At the r2SCAN+rVV10 level, a surface Hf atom (bonded to 6 O, and to N of the adsorbate; 1.9 Å below the adsorbate-free surface's top heavy atom) beside intact adsorbed Hf(NMe2)4 on hydroxyl-covered m-HfO2(-111) with terminal OH at 2.3/nm², bridging OH at 2.3/nm² and H2O at 2.3/nm² (coverage 0.76 per nm²) (remark: at best metastable, as a reacted form is lower; a bond of the surface opens) shows a shortest bond length Hf-O of 2.06 Å, a longest bond length Hf-O of 2.22 Å and a bond length Hf-N (to the adsorbate) of 2.40 Å.